Within DFT-r2SCAN, Cs2PbSn [Cmm2] is found to have an energy of formation of -0.24 eV per atom. RbLiMoO₄ (rubidium lithium molybdate) [P6₃] was studied in DFT-PBE, where its energy of formation equals -2.18 eV per atom. Within DFT-r2SCAN, Ga₃Fe₆As [P-6m2] is found to have an energy of formation of -0.02 eV per atom. RuTaGe [Pnma] was studied in DFT-r2SCAN, where its energy of formation equals -0.40 eV per atom.